Calculated properties

crystal; symmetry; system; theory; remark; isotropic ²⁹Si hyperfine parameter A_iso [MHz]; silicon-29 dipolar hyperfine coupling constant (A∥ − A_iso)/2 [MHz]
diamond cubic Si; No. 227; pair made of a substitutional Pt dopant and a Li interstitial, charge 0, spin 1/2, about C1 symmetry, nucleus: Si with 1 Pt at 2.34 Å, 3 Si at 2.37 to 2.38 Å and 1 Li at 2.66 Å, 2.34 Å from the atom with the most spin; r²SCAN on HSE06 geometries; "the ground state is unsure; rough, as it's sensitive to the k-mesh; the isotropic part lacks core polarization"; 28.6; 1.71
4H-SiC; -; pair made of P incorporated on the C sublattice and Ti incorporated on the Si sublattice, 4H polytype, charge 0, spin 1/2, on the quasi-cubic site of C and the quasi-cubic site of Si, about Cs symmetry, nucleus: Si with 4 C at 1.83 to 1.90 Å, 3.23 Å from the atom with the most spin, mean of 2 alike; r²SCAN on HSE06 geometries; "not fully relaxed; the isotropic part lacks core polarization"; -17.9; -1.06